Task: estimate the DD-RSH-CAM result for a Ti(Ga) center in ZnInGaO₄ in No. 160.
Answer: distance from the Ti atom to its nearest neighbour, O (charge +1) 1.85 Å, displacement of the Ti atom from the lattice site (charge +1) 0.01 Å, distance from the Ti atom to its nearest neighbour, O (charge 0) 1.90 Å and displacement of the Ti atom from the lattice site (charge 0) 0.06 Å

Task: estimate the DFT-r2SCAN result for a Ti(Be) center in bromellite (BeO) (remark: this charge state isn't settled).
Answer: distance from the Ti atom to its nearest neighbour, O (charge -2) 2.00 Å and displacement of the Ti atom from the lattice site (charge -2) 0.22 Å

Task: estimate the DFT-HSE06 result for interstitial Ti in α-Ga2O3 in R-3c (remark: the guest may have taken a host atom's site).
Answer: distance from the Ti atom to its nearest neighbour, O (charge +4) 1.80 Å

Task: estimate the DFT-r2SCAN result for a Tiᵢ center in bixbyite In₂O₃ in No. 206.
Answer: distance from the Ti atom to its nearest neighbour, O (charge +4) 1.89 Å and distance from the Ti atom to its nearest neighbour, O (charge +3) 1.94 Å

Q: What does DFT-r2SCAN give for a Ti(Ce) center in ceria (CeO₂) in No. 225?
A: The distance from the Ti atom to its nearest neighbour, O (charge 0) is 1.92 Å and the displacement of the Ti atom from the lattice site (charge 0) is 0.01 Å.

Q: What does DFT-r2SCAN give for Ti on Zr's site in PbZrO3 in Pbam (remark: this charge state isn't settled)?
A: The distance from the Ti atom to its nearest neighbour, O (charge -3) is 1.98 Å and the displacement of the Ti atom from the lattice site (charge -3) is 0.02 Å.

Task: estimate the DD-RSH-CAM result for a Tiᵢ center in C-type Y₂O₃ (remark: this charge state isn't settled).
Answer: distance from the Ti atom to its nearest neighbour, O (charge +4) 1.79 Å, distance from the Ti atom to its nearest neighbour, O (charge +3) 1.98 Å, distance from the Ti atom to its nearest neighbour, O (charge +2) 2.18 Å, distance from the Ti atom to its nearest neighbour, O (charge +1) 2.26 Å, distance from the Ti atom to its nearest neighbour, O (charge -1) 2.21 Å and distance from the Ti atom to its nearest neighbour, O (charge -3) 2.18 Å

Task: estimate the DFT-HSE06 result for a Tiᵢ center in HfZrO₄ in No. 4 (ordered alloy) (remark: this charge state isn't settled).
Answer: distance from the Ti atom to its nearest neighbour, O (charge +4) 1.88 Å, distance from the Ti atom to its nearest neighbour, O (charge +3) 1.92 Å, distance from the Ti atom to its nearest neighbour, O (charge +2) 1.93 Å, distance from the Ti atom to its nearest neighbour, O (charge +1) 1.95 Å and distance from the Ti atom to its nearest neighbour, O (charge 0) 2.03 Å

Task: estimate the DFT-r2SCAN result for a Tiᵢ center in alpha-Al₂O₃ in No. 167 (remark: the guest may have taken a host atom's site).
Answer: distance from the Ti atom to its nearest neighbour, O (charge +4) 1.82 Å and distance from the Ti atom to its nearest neighbour, O (charge +3) 1.91 Å

Q: What does DFT-r2SCAN give for a Tiᵢ center in t-ZrO₂ (remark: this charge state isn't settled)?
A: The distance from the Ti atom to its nearest neighbour, O (charge +2) is 2.08 Å, the distance from the Ti atom to its nearest neighbour, O (charge +1) is 2.13 Å and the distance from the Ti atom to its nearest neighbour, O (charge 0) is 2.15 Å.

Q: What does DD-RSH-CAM give for a Ti(W) center in WO₃ in No. 14 (remark: this charge state isn't settled)?
A: The distance from the Ti atom to its nearest neighbour, O (charge +2) is 1.76 Å, the displacement of the Ti atom from the lattice site (charge +2) is 0.64 Å, the distance from the Ti atom to its nearest neighbour, O (charge +1) is 1.77 Å, the displacement of the Ti atom from the lattice site (charge +1) is 0.49 Å, the distance from the Ti atom to its nearest neighbour, O (charge -2) is 1.73 Å and the displacement of the Ti atom from the lattice site (charge -2) is 0.07 Å.

Q: What does DD-RSH-CAM give for a Tiᵢ center in cassiterite (SnO₂) (remark: this charge state isn't settled)?
A: The distance from the Ti atom to its nearest neighbour, O (charge +4) is 1.86 Å and the distance from the Ti atom to its nearest neighbour, O (charge +3) is 1.89 Å.

Q: What does r²SCAN+rVV10 give for a Ti(Sn) center in tetragonal SnO?
A: The distance from the Ti atom to its nearest neighbour, O (charge +1) is 1.95 Å and the displacement of the Ti atom from the lattice site (charge +1) is 0.47 Å.